DFT results

- BaCa2As2 (P-3m1, no. 164): r2SCAN+rVV10 root-mean-square displacement of Ba along one axis at 298 K 0.109 angstrom, root-mean-square displacement of Ca along one axis at 298 K 0.107 angstrom, root-mean-square displacement of As along one axis at 298 K 0.103 angstrom
- AuCu3-type MgPd3: r²SCAN root-mean-square displacement of Mg along one axis at 298 K 0.094 angstrom, root-mean-square displacement of Pd along one axis at 298 K 0.084 angstrom
- BaVTeO6 (P-31c, no. 163): r²SCAN root-mean-square displacement of Ba along one axis at 298 K 0.100 angstrom, root-mean-square displacement of V along one axis at 298 K 0.080 angstrom, root-mean-square displacement of Te along one axis at 298 K 0.074 angstrom, root-mean-square displacement of O along one axis at 298 K 0.098 angstrom
- Ni2GaSeS2 (P1): r²SCAN root-mean-square displacement of Ni along one axis at 298 K 0.109 angstrom, root-mean-square displacement of Ga along one axis at 298 K 0.100 angstrom, root-mean-square displacement of Se along one axis at 298 K 0.092 angstrom, root-mean-square displacement of S along one axis at 298 K 0.099 angstrom
- ScRhTe (F-43m, no. 216): r²SCAN root-mean-square displacement of Sc along one axis at 298 K 0.075 angstrom, root-mean-square displacement of Rh along one axis at 298 K 0.075 angstrom, root-mean-square displacement of Te along one axis at 298 K 0.069 angstrom
- MgFeTi4O10 (Amm2): r2SCAN+U root-mean-square displacement of Mg along one axis at 298 K 0.073 angstrom, root-mean-square displacement of Fe along one axis at 298 K 0.076 angstrom, root-mean-square displacement of Ti along one axis at 298 K 0.065 angstrom, root-mean-square displacement of O along one axis at 298 K 0.080 angstrom
- cubic TaC: r²SCAN root-mean-square displacement of Ta along one axis at 298 K 0.052 angstrom, root-mean-square displacement of C along one axis at 298 K 0.056 angstrom
- 2H-MoS2 (P63/mmc): r2SCAN+rVV10 root-mean-square displacement of Mo along one axis at 298 K 0.064 angstrom, root-mean-square displacement of S along one axis at 298 K 0.075 angstrom
- HfSb (P213): r²SCAN root-mean-square displacement of Hf along one axis at 298 K 0.068 angstrom, root-mean-square displacement of Sb along one axis at 298 K 0.070 angstrom
- BaMnO2Br (Cmcm): r2SCAN+U root-mean-square displacement of Ba along one axis at 298 K 0.104 angstrom, root-mean-square displacement of Mn along one axis at 298 K 0.103 angstrom, root-mean-square displacement of O along one axis at 298 K 0.109 angstrom, root-mean-square displacement of Br along one axis at 298 K 0.132 angstrom
- ZnSiAsP (Cc, no. 9): r²SCAN root-mean-square displacement of Zn along one axis at 298 K 0.097 angstrom, root-mean-square displacement of Si along one axis at 298 K 0.079 angstrom, root-mean-square displacement of As along one axis at 298 K 0.080 angstrom, root-mean-square displacement of P along one axis at 298 K 0.080 angstrom
- CaNiP2O7 (P-1, no. 2): r2SCAN+U root-mean-square displacement of Ca along one axis at 298 K 0.103 angstrom, root-mean-square displacement of Ni along one axis at 298 K 0.075 angstrom, root-mean-square displacement of P along one axis at 298 K 0.067 angstrom, root-mean-square displacement of O along one axis at 298 K 0.090 angstrom
- BiMn2O2(PO4) (Pnma, no. 62): r2SCAN+U root-mean-square displacement of Bi along one axis at 298 K 0.085 angstrom, root-mean-square displacement of Mn along one axis at 298 K 0.091 angstrom, root-mean-square displacement of P along one axis at 298 K 0.081 angstrom, root-mean-square displacement of O along one axis at 298 K 0.114 angstrom
- MnAuO3 (P21/m): r2SCAN+U root-mean-square displacement of Mn along one axis at 298 K 0.072 angstrom, root-mean-square displacement of Au along one axis at 298 K 0.067 angstrom, root-mean-square displacement of O along one axis at 298 K 0.088 angstrom
- Sc3BO6 (Cmc21, no. 36): r²SCAN root-mean-square displacement of Sc along one axis at 298 K 0.065 angstrom, root-mean-square displacement of B along one axis at 298 K 0.065 angstrom, root-mean-square displacement of O along one axis at 298 K 0.070 angstrom
- MnTiO4 (P21/c, no. 14): r2SCAN+U root-mean-square displacement of Mn along one axis at 298 K 0.053 angstrom, root-mean-square displacement of Ti along one axis at 298 K 0.066 angstrom, root-mean-square displacement of O along one axis at 298 K 0.067 angstrom